formula & space group & system & method & result \\
\hline
orthorhombic BaIn$_{2}$Te$_{4}$ & Cccm & temperature: 300 & DFT (r2SCAN) & maximum directional lattice thermal conductivity at 300 K from the Boltzmann transport equation with r2SCAN 1.79 W/m-K; lattice contribution to the thermal conductivity at 300 K (directional average, single isotope per element, r2SCAN + BTE) 1.26 W/m-K; 4ph scattering rate Γ$_{4ph}$ normalised by the total rate for heat-carrying modes at 300 K (BTE with r2SCAN force constants) 9 %; r2SCAN BTE mean free path Λ$_{50}$ at 50% thermal conductivity accumulation at 300 K 25.2 nm; κ$_{lat}$ along the a axis at 300 K from the phonon Boltzmann equation in r2SCAN 1.79 W/m-K; BTE-calculated b-direction phonon thermal conductivity κ$_{ph}$ at 300 K in r2SCAN 0.98 W/m-K \\
monoclinic HfTi$_{2}$N$_{3}$Cl$_{3}$ & P2/c & temperature: 300 & r2SCAN+rVV10 & maximum directional lattice thermal conductivity at 300 K from the Boltzmann transport equation with r2SCAN 10.68 W/m-K; lattice contribution to the thermal conductivity at 300 K (directional average, single isotope per element, r2SCAN + BTE) 6.69 W/m-K; 4ph scattering rate Γ$_{4ph}$ normalised by the total rate for heat-carrying modes at 300 K (BTE with r2SCAN force constants) 10 %; r2SCAN BTE mean free path Λ$_{50}$ at 50% thermal conductivity accumulation at 300 K 67.8 nm \\
tetragonal YBi$_{2}$O$_{4}$Cl & P4/mmm & temperature: 300 & r2SCAN+rVV10 & maximum directional lattice thermal conductivity at 300 K from the Boltzmann transport equation with r2SCAN 12.59 W/m-K; lattice contribution to the thermal conductivity at 300 K (directional average, single isotope per element, r2SCAN + BTE) 9.06 W/m-K; 4ph scattering rate Γ$_{4ph}$ normalised by the total rate for heat-carrying modes at 300 K (BTE with r2SCAN force constants) 7 %; r2SCAN BTE mean free path Λ$_{50}$ at 50% thermal conductivity accumulation at 300 K 32.3 nm \\